{"compound": "hydrolysis of the Si-H bond of Si(GeH₃)F₂-H (SiGe cluster model) in water", "system": "3 further explicit waters, in pure water, an alternative to the lowest path found, associative path", "method": "LC-ωPBE-D3(BJ)/SMD//B3LYP-D4", "remark": "this method missed its lab check; rough, as a constrained structure stands in for a saddle", "free energy of activation ΔG_act (25 °C, max. rise from reactants or any prior minimum) [kJ/mol]": 70.4}
{"compound": "gas-phase protolysis Rh(CH2CHCH2)3 + HN(CH3)2 → Rh(CH2CHCH2)2(N(CH3)2) + CH3CHCH2", "method": "transition-state theory with Eckart tunneling on PBE0-D3(BJ)//ωB97X-D3(BJ)", "remark": "the same calculation in ωB97M-V missed its lab check on rates", "log10 k_HPL at 100 °C (k in cm³/molecule/s)": -25.4, "log10 k_HPL at 200 °C (k in cm³/molecule/s)": -23.3, "log10 k_HPL at 300 °C (k in cm³/molecule/s)": -21.9, "log10 k_HPL at 400 °C (k in cm³/molecule/s)": -20.9}